First-principles data

an optimally tuned hybrid (PBE-based, with a spin-orbit correction) predicts that CsAuCl4 in C2/c, no. 15 has a theoretical excess of the least direct gap over the band gap, by the optimally tuned hybrid of 0.07 eV.
an optimally tuned hybrid (PBE-based, with a spin-orbit correction) predicts that ordered Sr0.5Ca0.5CO3 in R-3, no. 148 has a theoretical excess of the least direct gap over the band gap, by the optimally tuned hybrid of 0.18 eV.
an optimally tuned hybrid (PBE-based, with a spin-orbit correction) predicts that CaMgP2Se6 in P-31c, no. 163 has a theoretical excess of the least direct gap over the band gap, by the optimally tuned hybrid of 0.00 eV.
an optimally tuned hybrid (PBE-based, with a spin-orbit correction) predicts that TlB2F7 in P31, no. 144 has a theoretical excess of the least direct gap over the band gap, by the optimally tuned hybrid of 0.10 eV.